Computed values

GeNi3Si3Ti (space group Pm)
functional: LDA
DOS within ~0.2 eV of E_F: 0.545 states/eV per atom

RhAl3 intermetallic (space group Pm-3m)
functional: PBEsol
DOS within ~0.2 eV of E_F: 0.314 states/eV per atom
Fermi velocity averaged over the Fermi surface: 6.169 10⁵ m/s
Voigt–Reuss–Hill shear modulus: 50.16 GPa
Hill-averaged Young's modulus: 135.0 GPa
C11: 213.3 GPa
C12: 111.9 GPa

MgPb3 intermetallic (space group Pm-3m)
functional: PBEsol
remark: doubtful
DOS within ~0.2 eV of E_F: 0.323 states/eV per atom

MAX-phase CGaNb2
functional: PBEsol
DOS within ~0.2 eV of E_F: 0.424 states/eV per atom
Voigt–Reuss–Hill shear modulus: 117.5 GPa
Hill-averaged Young's modulus: 293.1 GPa
C11: 336.5 GPa
C12: 98.35 GPa
C13: 143.8 GPa